Computed values

a •N≡Ga3 dangling bond with an added Cl, near the interface of Si3N4 on polar-face Al0.25Ga0.75N (depth 1.0 Å in the Al0.25Ga0.75N, N-polar (000-1) face against Si3N4, interface 2) was studied in TASK (remark: one site in one model; shallow levels aren't counted; a lower structure may be missing; the passivant also bonds to other atoms; the passivant doesn't stay bonded at the defect; the defect moves or rebonds away from this site), where its stable charge with the Fermi level at the VBM of Al0.25Ga0.75N equals 2 e and its stable charge with the Fermi level at the CBM of Al0.25Ga0.75N equals -2 e.